DFT results

[r2SCAN-L] ordered Hf0.5Zr0.5C [P-3m1], neutral point defect v_Zr (site 1 of 2), 36-atom cell: electronic DOS in a window of about ±0.4 eV centered on the Fermi energy = 0.298 states/eV per atom
[optB88-vdW] LaZnSi [P63/mmc]: electronic DOS in a window of about ±0.4 eV centered on the Fermi energy = 0.629 states/eV per atom
[HISS] VNb3N4 [P3m1]: electronic DOS in a window of about ±0.4 eV centered on the Fermi energy = 0.223 states/eV per atom
[hybrid DFT (HSE06)] TaNb3W2C3 [P3m1], neutral Nb-on-Ta antisite, 36-atom cell: electronic DOS in a window of about ±0.4 eV centered on the Fermi energy = 0.305 states/eV per atom